Calculated properties

Compound, Symmetry, Theory, G [GPa], E-modulus [GPa]
CeThO4, #166, r²SCAN, 85, 222
trivanadium heptoxide, #11, r2SCAN+U+rVV10, 26, 64